SnPbSTe (space group Pm), 4 + 4 superlattice / PBE / avg. NN distance (Pb) 2.825 Å / avg. NN distance (Sn) 2.710 Å